{"compound": "BeAg2GeSe4", "space_group": "#40", "method": "r2SCAN", "computed band-gap energy [eV]": 0.00}
{"compound": "TmBi2O4Cl", "space_group": "#123", "method": "LDA+U", "computed band-gap energy [eV]": 1.31}
{"compound": "LiTaS3", "space_group": "#62", "system": "(010)-plane biaxial strain: +2%", "method": "GW (G0W0 from r2SCAN)", "computed band-gap energy [eV]": 1.78}
{"compound": "FeCo2NiPd", "space_group": "#1", "method": "PBEsol+DMFT", "computed band-gap energy [eV]": 0.00}
{"compound": "PbMn2F6", "space_group": "P-31m", "method": "r2SCAN", "remark": "doubtful", "computed band-gap energy [eV]": 2.70}
{"compound": "Si2HCl5", "space_group": "#14", "method": "HSE06+D3", "computed band-gap energy [eV]": 6.14}
{"compound": "ordered Ba0.5Ca0.5Ta0.5Nb0.5O3", "space_group": "#216", "system": "under uniaxial strain of +3% in the [001] direction, other dimensions fixed", "method": "HISS+SOC", "computed band-gap energy [eV]": 0.00}
{"compound": "C18H18Br2N2O2", "space_group": "P-1", "system": "at 1 GPa", "method": "sX-LDA", "computed band-gap energy [eV]": 3.94}
{"compound": "LaPd5", "space_group": "#216", "method": "HSE06", "computed band-gap energy [eV]": 0.00}
{"compound": "WVO4", "space_group": "#109", "system": "uniaxially strained by -1.5% along [100]", "method": "PBEsol+DMFT", "computed band-gap energy [eV]": 0.00}
{"compound": "enstatite (MgSiO3)", "system": "sheared by +4.5% between the [010] and [001] axes", "measured": "unstrained MgSiO3 (enstatite, Pbca): band gap 8.8 eV (300 K, normal-incidence specular reflectance)", "method": "r2SCAN", "computed band-gap energy [eV]": 5.69}
{"compound": "Cr2B", "space_group": "#140", "system": "under 4.5 GPa", "measured": "Cr2B (tetragonal, I4/mcm) at ambient pressure: band gap 0 eV (metallic, no gap)", "method": "PBEsol", "computed band-gap energy [eV]": 0.00}
{"compound": "BaAg4Se3", "space_group": "#63", "method": "HSE06", "computed band-gap energy [eV]": 0.84}
{"compound": "BaAgCrTe3", "space_group": "#11", "system": "without spin polarization", "method": "rSCAN", "computed band-gap energy [eV]": 0.00}
{"compound": "Cs4Cu2PBi", "space_group": "Amm2", "method": "LDA", "computed band-gap energy [eV]": 0.95}
{"compound": "MnTe", "space_group": "F-43m", "system": "+1.5% biaxial strain in the (111) plane", "measured": "MnTe (zincblende, F-43m): band gap 3.2 eV (film)", "method": "HSE06", "remark": "doubtful", "computed band-gap energy [eV]": 1.23}
{"compound": "C20H18", "space_group": "C2", "method": "LDA", "computed band-gap energy [eV]": 2.88}
{"compound": "MgSc5Ni3Ag3", "space_group": "#44", "method": "HSE06", "computed band-gap energy [eV]": 0.00}
{"compound": "CoNiAgAl3", "space_group": "#139", "method": "PBEsol+SOC", "computed band-gap energy [eV]": 0.00}
{"compound": "Zn2SiO4-II", "measured": "Zn2SiO4 (willemite, R-3): band gap 5.4 eV", "method": "sX-LDA", "computed band-gap energy [eV]": 4.59}
{"compound": "ordered In0.4Ga0.6P0.8Sb0.2", "space_group": "#160", "method": "SOGGA11-X", "computed band-gap energy [eV]": 1.93}
{"compound": "Bi2S2Te", "space_group": "#139", "method": "HSEsol", "computed band-gap energy [eV]": 0.00}
{"compound": "ZnGeIn2O5", "space_group": "#156", "method": "HSE06", "computed band-gap energy [eV]": 1.43}
{"compound": "HfSSe", "system": "sheet, on the lattice of TaSSe", "method": "LDA", "remark": "doubtful: the gap is so narrow that the bands may be crossed or inverted", "computed band-gap energy [eV]": 0.12}